DFT results

r2SCAN+rVV10 predicts that monoclinic BaBiCuSe$_3$ [P2$_1$/m, no. 11] has a specific heat capacity at constant volume c$_V$ (T = 298 K) of 0.226 J/g·K.
r2SCAN meta-GGA predicts that monoclinic Sr$_2$TiO(PO$_4$)$_2$ [Cc, no. 9] has a specific heat capacity at constant volume c$_V$ (T = 298 K) of 0.559 J/g·K.